{"compound": "HfH2SeS", "space_group": "C2/m", "method": "LDA", "remark": "doubtful: it includes the strain energy of another functional's geometry", "alloy formation enthalpy from the C2/m parent compounds HfH2Se2 and HfH2S2 [meV atom⁻¹]": -0.413}
{"compound": "Hf2H4SeS3", "space_group": "Cm, monoclinic", "method": "LDA", "remark": "doubtful: it includes the strain energy of another functional's geometry", "alloy formation enthalpy from the C2/m parent compounds HfH2Se2 and HfH2S2 [meV atom⁻¹]": -0.327}
{"compound": "Hf2H4Se3S", "space_group": "Cm, monoclinic", "method": "r²SCAN+D3(BJ)-ATM", "remark": "doubtful: the cell and its end members may not have kept one structure", "alloy formation enthalpy from the C2/m parent compounds HfH2Se2 and HfH2S2 [meV atom⁻¹]": 0.436}